Calculated properties

formula  system  method  remark  result
β-ZrF4(100) with one added ZrF4 unit  ligand transfer F* + AlCl3 → Cl* + AlFCl2, which hands Cl to the added Zr atom (originally bonded to 6 F), 1.54 nm² cell  r²SCAN+rVV10  -  Bader charge of the reacting F atom at the transition state -0.83 e; Bader charge of the reacting Al atom at the transition state 2.55 e; Bader charge of the reacting Cl atom at the transition state -0.71 e
OH adsorbed on chlorinated α-Al2O3(0001), with 5.1 terminal Cl and 5.1 bridging OH per nm²  coverage 0.73 per nm², intact  r²SCAN+rVV10  not checked against measurements  adsorption energy (negative if bound) -1.36 eV
zircon-type ZrSiO4  defect pair of a phosphorus-on-silicon substitution and an yttrium-on-zirconium substitution, charge +1, spin 1/2, about Cs symmetry, nucleus: O with 1 Si at 1.59 Å, 1 Zr at 2.14 Å and 1 Y at 2.35 Å, 2.52 Å from the atom with the most spin  r²SCAN on HSE06 geometries  in a test radical the isotropic part was over 25% off the all-electron value  isotropic ¹⁷O hyperfine coupling a -3.28 MHz; axial ¹⁷O hyperfine coupling b (A∥ = a + 2b) -6.64 MHz
the gas-phase ligand exchange Mo((CH3)3CN)2Cl2 + AlH3 → MoH((CH3)3CN)2Cl + AlH2Cl  -  transition-state theory with Eckart tunneling on ωB97M-V//ωB97X-D3(BJ)  not checked against measurements; in ωB97M-V at 300 °C it's limited by collisions, so only an upper bound; overstated, as the saddle lies below the reactants; the pair may be trapped as a complex  log10 of the rate constant in cm³ molecule⁻¹ s⁻¹ (100 °C, high-pressure limit) -9.4; log10 of the rate constant in cm³ molecule⁻¹ s⁻¹ (200 °C, high-pressure limit) -9.3; log10 of the rate constant in cm³ molecule⁻¹ s⁻¹ (300 °C, high-pressure limit) -9.3; log10 of the rate constant in cm³ molecule⁻¹ s⁻¹ (400 °C, high-pressure limit) -9.2